HSE gives a platinum-on-silicon substitution in 4H-SiC (space group P6₃mc) (4H polytype, charge -1, spin 3/2, on the hexagonal site of Si, about C3v symmetry, nucleus: Si with 4 C at 1.84 to 1.90 Å, 3.11 Å from the atom with the most spin, mean of 3 alike) (remark: the isotropic part lacks core polarization) a ²⁹Si HFC Axx (principal value of smallest magnitude) of -2.65 MHz, a middle principal silicon-29 HFC value by magnitude of -3.12 MHz and a largest-magnitude principal value of the ²⁹Si hyperfine tensor of -4.22 MHz. HSE gives Si on Zr's site next to a vacancy of O in monoclinic ZrO2 (space group P21/c) (charge +1, spin 1/2, on the O site with 3 Zr at a mean 2.09 Å, about C1 symmetry, nucleus: Si with 4 O at 1.66 to 1.70 Å, part of the defect, 3.36 Å from the atom with the most spin) (remark: this charge is never the stable one; the isotropic part lacks core polarization) a ²⁹Si HFC Axx (principal value of smallest magnitude) of -3.87 MHz, a middle principal silicon-29 HFC value by magnitude of -4.12 MHz and a largest-magnitude principal value of the ²⁹Si hyperfine tensor of -4.89 MHz. HSE predicts that a fluorine interstitial defect paired with tellurium on a lattice site in Si (charge 0, spin 1/2, about C3v symmetry, nucleus: Si with 4 Si at 2.35 to 2.36 Å, 5.79 Å from the atom with the most spin, mean of 6 alike) (remark: the cell is far too small for this state; sensitive to the k-mesh; the isotropic part lacks core polarization) has a ²⁹Si HFC Axx (principal value of smallest magnitude) of -18.1 MHz, a middle principal silicon-29 HFC value by magnitude of -18.3 MHz and a largest-magnitude principal value of the ²⁹Si hyperfine tensor of -19.2 MHz. HSE predicts that F on O's site next to a vacancy of O in HfSiO4 (space group I41/amd) (charge -2, spin 1/2, about Cs symmetry, nucleus: Si with 2 O at 1.75 Å and 1 Hf at 2.51 Å, 2.51 Å from the atom with the most spin) (remark: the isotropic part lacks core polarization) has a ²⁹Si HFC Axx (principal value of smallest magnitude) of 43.1 MHz, a middle principal silicon-29 HFC value by magnitude of 89.3 MHz and a largest-magnitude principal value of the ²⁹Si hyperfine tensor of 102 MHz. HSE predicts that C on Si's site next to interstitial K in α-quartz SiO2 (space group P3221) (charge 0, spin 1/2, about C1 symmetry, nucleus: Si with 4 O at 1.59 to 1.64 Å, 2.74 Å from the atom with the most spin) (remark: the isotropic part lacks core polarization) has a ²⁹Si HFC Axx (principal value of smallest magnitude) of -9.09 MHz, a middle principal silicon-29 HFC value by magnitude of -9.19 MHz and a largest-magnitude principal value of the ²⁹Si hyperfine tensor of -14.1 MHz. HSE predicts that a silicon-on-germanium substitution paired with a gallium-on-germanium substitution in rutile GeO₂ (space group P4₂/mnm) (charge 0, spin 1/2, about Cs symmetry, nucleus: Si with 6 O at 1.74 to 1.84 Å, part of the defect, 1.84 Å from the atom with the most spin) (remark: the isotropic part lacks core polarization) has a ²⁹Si HFC Axx (principal value of smallest magnitude) of 18.5 MHz, a middle principal silicon-29 HFC value by magnitude of 19.7 MHz and a largest-magnitude principal value of the ²⁹Si hyperfine tensor of 20.1 MHz. HSE predicts that silicon on a lattice site paired with nitrogen on a lattice site in C (space group Fd3̄m) (charge 0, spin 1/2, about Cs symmetry, nucleus: Si with 1 N at 1.65 Å and 3 C at 1.73 to 1.74 Å, part of the defect, 2.7 Å from the atom with the most spin) (remark: the isotropic part lacks core polarization) has a ²⁹Si HFC Axx (principal value of smallest magnitude) of -0.11 MHz, a middle principal silicon-29 HFC value by magnitude of 1.63 MHz and a largest-magnitude principal value of the ²⁹Si hyperfine tensor of 1.69 MHz. HSE gives a cobalt-on-silicon substitution in Si₂N₂O (space group Cmc2₁) (charge 0, spin 5/2, about C1 symmetry, nucleus: Si with 1 O at 1.62 Å and 3 N at 1.71 to 1.73 Å, 2.98 Å from the atom with the most spin) (remark: the isotropic part lacks core polarization) a ²⁹Si HFC Axx (principal value of smallest magnitude) of -0.39 MHz, a middle principal silicon-29 HFC value by magnitude of -0.71 MHz and a largest-magnitude principal value of the ²⁹Si hyperfine tensor of -2.54 MHz. HSE gives a silicon-on-hafnium substitution paired with a sulfur-on-oxygen substitution in monoclinic HfO₂ (space group P2₁/c) (charge -1, spin 1/2, on the O site with 4 Hf at a mean 2.20 Å, about C1 symmetry, nucleus: Si with 3 O at 1.66 to 1.70 Å and 1 S at 2.26 Å, part of the defect and with the most spin) (remark: this charge is never the stable one; the isotropic part lacks core polarization) a ²⁹Si HFC Axx (principal value of smallest magnitude) of -1246 MHz, a middle principal silicon-29 HFC value by magnitude of -1251 MHz and a largest-magnitude principal value of the ²⁹Si hyperfine tensor of -1365 MHz. HSE predicts that a vacant gallium site paired with a silicon-on-gallium substitution in gallium phosphide GaP (charge 0, spin 1, about Cs symmetry, nucleus: Si with 4 P at 2.23 to 2.30 Å, part of the defect, 4.55 Å from the atom with the most spin) (remark: the isotropic part lacks core polarization) has a ²⁹Si HFC Axx (principal value of smallest magnitude) of 3.13 MHz, a middle principal silicon-29 HFC value by magnitude of 3.46 MHz and a largest-magnitude principal value of the ²⁹Si hyperfine tensor of 3.85 MHz.